Simulation summary

Calculations on Hf2TaSi2 in P4/mbm with DFT-r2SCAN yield a density of 11.54 g/cm³, an energy above competing phases of -27 meV/atom, a cohesive energy of 6.84 eV/atom and a states at Fermi level of 0.31 per eV per atom.
With DFT-r2SCAN, we obtain for Ge1 Ti3 in P6<sub>3</sub>/mmc, No. 194 (no spin) a density of 5.64 g/cm³, a cohesive energy of 4.92 eV/atom and a states at Fermi level of 0.902 per eV per atom.
Calculations on antifluorite Mg2Ge in Fm-3m with r²SCAN+rVV10 yield a volume of 21 Å³/atom.
With DFT-r2SCAN, we obtain for Ag1 Co1 F6 in P-1, No. 2 a theoretical band gap of 0.4 eV.
Calculations on TlErS2 in R-3m with PBEsol, with HSE06's band energies yield a weighted electron mobility, the mobility times the density-of-states mass to the power 3/2 of 43 cm²/(V s) and an electron mobility along c, where the crystal is tetragonal, trigonal or hexagonal of 20 cm²/(V s).
Calculations on Ca2 In1 N4 Sb1 in Pmn2<sub>1</sub>, No. 31 with DFT-r2SCAN yield a net magnetic moment of 0.0 μB/atom.
With DFT-r2SCAN, we obtain for Ge1 O2 (112) in I-42d, No. 122 a surface energy of 1.3 J/m2.
Calculations on Ru1 Ti5 in C2/m, No. 12 with DFT-r2SCAN yield a bulk modulus of 140 GPa.
Calculations on CrVO4-type InPO<sub>4</sub> in Cmcm, No. 63 with DFT-r2SCAN yield a theoretical band gap of 3.3 eV. As measured, it has a band gap of 4.5 eV (orthorhombic).
Calculations on C1 Si3 Ti5 in P6<sub>3</sub>/mcm, No. 193 with DFT-r2SCAN yield a ratio of the second-greatest to the greatest of the three principal plasma energies of 0.66, a share of sunlight that a flat surface absorbs of 47 %, a transmittance of daylight through a film 10 nm thick of 21 %, a plasmonic quality −ε1/ε2 at 633 nm of 0.00, a reflectance at 633 nm of 50 % and a contrast of the reflectance between polarisations at 633 nm of 5 points.
Calculations on Cu3 O6 V1 in Cmc2<sub>1</sub>, No. 36 with r²SCAN+U yield a Debye mean of the sound speeds of 2.85 km/s, a highest sound speed in any direction of 6.66 km/s, a lowest sound speed in any direction of 2.10 km/s, an acoustic impedance of a polycrystal of 21.4 MRayl and a least lattice thermal conductivity at 300 K by Cahill's model of 0.94 W/(m K).
With r²SCAN, by a search for non-collinear orders, we obtain for pyrochlore Y<sub>2</sub>Ir<sub>2</sub>O<sub>7</sub> a net moment with spins free to turn of 2.00 μB per formula unit.